Simulation summary

Calculations on Ti adatom at a close-packed Al(100) step with r2SCAN+rVV10 (remark: this method missed its lab check on metal adatoms; the adatom is metastable, as it's lower once it enters or rearranges the surface) yield an atomic adsorption energy at the ascending step edge, relative to the free atom (negative if bound) of -3.947 eV.

With PBEsol ΔSCF on r2SCAN+rVV10 geometries, we obtain for an O atom (bonded to O, and to Ga of the surface) of intact adsorbed O2 on bare GaN(101̄0) surface (adsorption density 1.01 nm⁻²) (remark: its lab check passed, but had no case like this; less sure, as electrons probably drifted into a level that the hole pulls down) an O 1s BE (vs. E_vac of the adsorbate-free surface, one-point calibration to experiment) of 536.06 eV.

Calculations on an O vacancy holding one H (charge 0; as H on metal; the missing O was bonded to 3 In; nearest metals In at 2.1 Å, In at 2.2 Å, In at 2.8 Å, In at 2.9 Å and In at 3.5 Å) in amorphous indium zinc oxide with an atomic In:Zn ratio of 2:1 with LAK on r2SCAN geometries (remark: not checked against measurements; a learned potential made the glass; the structure isn't a minimum in HSE06; this form is never the stable one in HSE06) yield an rms width of the whole ESR spectrum from In, Ga and H hyperfine coupling of 258.1 mT, an RMS field spread σB of the whole In, Ga and H EPR hyperfine pattern about its center of gravity (largest single-nucleus contribution excluded) of 173.4 mT and a spin participation number divided by the number of atoms in the cell (N ≈ 170) of 0.053.

With optB86b-vdW on r2SCAN geometries, we obtain for dissolved Os in TiC in Fm-3m (rich limits set by the pure elements or spontaneous vacancies, ignoring other compounds) (remark: not checked against measurements) a Ti-rich equilibrium activation enthalpy of interstitial diffusion, with its most stable site as the zero of energy of 7.97 eV and a C-rich equilibrium activation enthalpy of interstitial diffusion, with its most stable site as the zero of energy of 8.83 eV.

Calculations on F⁻ cleavage of Si-C in Si(OH)₃-CF₃(aq), a cluster model of a low-κ film as made or after plasma (associative pathway, 3 additional explicit waters, etchant concentration 1 mol/L) with PBE0-D3(BJ)/SMD//B3LYP-D4 (remark: this method missed its lab check) yield a maximum Gibbs energy rise from the reactants or any minimum to a later transition state at 25 °C of 70.1 kJ/mol and a log10 k (Eyring, per bond, k in s⁻¹, 25 °C, 1 M etchant) of 0.5.

With HSE06-D3(BJ) on r2SCAN+rVV10 geometries, we obtain for two parallel WSi₂N₄ layers in the registry midway between AbBcBbA BcCaCcB and AbBcBbA CaAbAaC (ε_biaxial = -2%, registry given bottom first, anions in caps) (remark: not checked against measurements; sensitive to the layer spacing, which this method didn't relax) a ΔE relative to AbBcBbA BcCaCcB stacking of 15.99 meV per unit cell.

Calculations on the reaction C2H5* → H* + C2H4(g) (β-hydride elimination; the group's β H atom goes to a surface Sb atom that is three or more bonds from its site) at two bonded surface atoms (Ga-C2H5 and bare Sb) on otherwise clean GaSb(110) (1.58 nm² cell) with r2SCAN+rVV10 yield a qB(reacting Ga, TS) of 0.59 e, a qB(reacting Sb, TS) of -0.09 e and a qB(reacting H, TS) of -0.18 e.

Calculations on the gas-phase dissociative ionization e⁻ + BCpMe2 → BCpMe + CH3⁺ + 2 e⁻ with PBE0-D3(BJ)//ωB97X-D3(BJ) (remark: not checked against measurements) yield a thermochemical threshold at 0 K of 13.84 eV.

Calculations on the reaction SiH2Cl* → SiH2* + Cl* (further dissociation; following SiH2Cl2 → SiH2Cl* + Cl*; the grafted Si is bonded to three Ta of the surface) on bare Ta(110) surface (1.23 nm² surface cell) with RPBE//r2SCAN+rVV10 (remark: not checked against measurements) yield a reverse barrier of 1.43 eV.

Calculations on substitutional C on the Si site adjacent to a N-site vacancy (C(Si)–V(N)) in beta-Si₃N₄ (N site type: 3 × Si at mean 1.74 Å, spin polarization 1 μB at q = -2 and 0 μB at q = -3, metastable minimum used for q = -3) with HISS (remark: the same atoms are lower as another defect; such values missed their lab check) yield a 0 K emission peak width (FWHM) for capture of a VBM hole by the -3 charge state of 0.58 eV.

Calculations on an O atom (bonded to 1 Ga and 3 Zn; 2.82 Å from the defect) at interstitial H (charge +1; as a hydroxyl; nearest metals In at 2.6 Å, Zn at 2.7 Å, In at 2.8 Å, Zn at 2.9 Å and In at 3.0 Å) in amorphous InGaZnO_x (In/Ga/Zn molar ratio 1/2/1) with HSE06 on r2SCAN geometries (remark: such values missed their lab check; a learned potential made the glass) yield a ¹⁷O quadrupole coupling C_Q (eQV_zz/h) of 2.12 MHz.

Calculations on substitutional N on the O site adjacent to an O-site vacancy (N(O)–V(O)) in bixbyite In₂O₃ in Ia3̄ (μ_tot(q = +2) = 1 μB, μ_tot(q = +1) = 0 μB, q = +2 in a metastable atomic configuration) with HISS + one-dimensional multiphonon theory with HSE06 coupling (remark: one charge is never the lowest (negative U); other routes probably dominate; such values missed their lab check badly, and real capture can be far faster) yield an electron capture cross section by direct multiphonon emission at 300 K for the defect in charge state +2 of 2e-16 cm².

Calculations on substitutional Ga on the Si site adjacent to an interstitial Cu atom (Ga(Si)–Cuᵢ) in alpha-quartz SiO₂ (charge +1, spin 1/2, about C1 symmetry, nucleus: Ga with 4 O at 1.74 to 1.91 Å, part of the defect, 2.8 Å from the atom with the most spin) with r2SCAN on HSE06 geometries (remark: the sign means little, as η is near 1) yield an e²qQ/h for ⁶⁹Ga of 47.5 MHz.

Calculations on the HfN(110)/w-AlN(0001)/HfN(110) heterostructure under short-circuit boundary conditions (8 cation monolayers, single-domain state, abrupt contacts to rs-HfN strained onto the film) with r2SCAN+rVV10 (remark: this method missed its lab check; includes any change in the interface's bonding) yield an n-type Schottky barrier for P away from the electrode relative to P toward it of 1.13 eV and an effective electrode screening length (λ_eff) of 0.039 angstrom.

Calculations on the band of the antisymmetric Ti-Cl stretch of Cl bonded to Rh and Ti (one mode per cell) at the reacting site after the step TiCl4 → TiCl3* + Cl* on bare Rh(111) surface (cell area 1.0 nm²) with rev-vdW-DF2 (remark: not checked against measurements; the product may have lower forms) yield an infrared intensity per cell for polarization perpendicular to the surface of 0.4 km/mol.

With PBE0-D3(BJ)//ωB97X-D3(BJ), we obtain for the reactant complex of the gas-phase protolysis Al(CH3CH(CH3)O)(CH3)(OH) + H2O → Al(CH3CH(CH3)O)(OH)2 + CH4 (singlet state) (remark: not checked against measurements) a relative enthalpy ΔH at 298 K (isolated reactants taken as zero) of -72.7 kJ/mol.